Simulation summary

- amorphous Ge22Se42.9S35.1: hybrid DFT (HSE06) (remark: a learned potential made the glass) theoretical band gap E$_g$ excluding band-tail states 2.71 eV
- amorphous Si$_{0.63}$Ge$_{0.27}$Na$_{0.1}$O$_x$: DFT (r2SCAN) (remark: a learned potential made the glass) zero-frequency dielectric constant 5.07
- amorphous Ga$_{0.23}$La$_{0.22}$Te$_{0.55}$O$_x$: DFT (r2SCAN) (remark: a learned potential made the glass) zero-frequency dielectric constant 16.9
- amorphous La$_{0.5}$Hf$_{0.27}$Ta$_{0.23}$O$_x$: DFT (r2SCAN) (remark: a learned potential made the glass) zero-frequency dielectric constant 21.4
- amorphous Si$_{0.51}$Al$_{0.37}$P$_{0.12}$O$_x$: DFT (r2SCAN) (remark: a learned potential made the glass) zero-frequency dielectric constant 4.86
- amorphous Ga–Ge–Te–Se (8 at.% Ga, 28 at.% Ge, 14 at.% Te and 50 at.% Se): DFT (r2SCAN) (remark: a learned potential made the glass) zero-frequency dielectric constant 12.0
- amorphous Ga37Sn33In30 oxide: DFT (r2SCAN) (remark: a learned potential made the glass) zero-frequency dielectric constant 13.7
- amorphous SiNH (atomic ratio Si:N:H = 49:11:40, 1.806 g/cc): DFT (r2SCAN) (remark: a learned potential made the glass) zero-frequency dielectric constant 7.89
- amorphous Si-Al-O-N (cation ratio Si:Al = 61:39, N/(N+O) = 0.17): r2SCAN+rVV10 (remark: a learned potential made the glass) density (d) 2.633 g/cm3, Young's modulus 113 GPa, mean coordination of the cations 4.13, average bond length 1.715 Å, formation energy relative to the pure elements -2.64 eV/atom
- amorphous Ge38Te62: r2SCAN+rVV10 (remark: a learned potential made the glass) Young's modulus 22.2 GPa, mean coordination number 2.75, average bond length 2.692 Å, formation energy relative to the pure elements 0.0589 eV/atom
- amorphous Al$_{0.58}$La$_{0.16}$Mg$_{0.14}$Ti$_{0.12}$O$_x$: r2SCAN+rVV10 (remark: a learned potential made the glass) density (d) 3.881 g/cm3, Young's modulus 113 GPa, mean coordination of the cations 5.01, average bond length 2.015 Å, formation energy relative to the pure elements -3.30 eV/atom